First-principles data

We ran r²SCAN on SrCu2Sn2 (space group C2/m) (+1% uniaxial strain along [001]) and found that its longest distance from Sr to its first shell of neighbours is 3.858 Å and its mean transverse strain is -0.291 %.